Calculated properties

According to DFT-LDA, barium hexafluoroiridate(IV) in R$\bar{3}$m, rhombohedral (uniaxially strained by +3% along [11$\bar{2}$0]) has an electronic DOS in a window of about ±0.2 eV centered on the Fermi energy of 0.924 states/eV per atom, a DOS spin polarization near E$_{F}$ of -94.13 % and a maximum atom-resolved spin moment of 0.650 μB.